Simulation summary

- La₄Rh₂Au (I4̄2d): r²SCAN interband ε_2 at 3 eV 16, interband ε_2 at 5 eV 7.4